Simulation summary

Crystal & Space group & System & Theory & Remark & Result \\
\hline
PtGeS & Pca21 & - & HSE06 & - & calculated band gap 1.37 eV \\
CuZn3Ga & Cmcm & - & r2SCAN+D3(BJ)-ATM & - & DOS near E$_F$ (about ±0.2 eV) 0.195 states/eV per atom \\
Ni3N & P6322 & (11-20) surface, 4.5 Å film & PBEsol & - & work function φ 4.73 eV \\
Mg$_4$In$_4$Sn & I4/mmm, tetragonal & neutral indium on the magnesium site, 27-atom cell, from the pure elements & HSE06 & doubtful: it includes the strain energy of another functional's geometry & formation energy E$_f$ 0.27 eV \\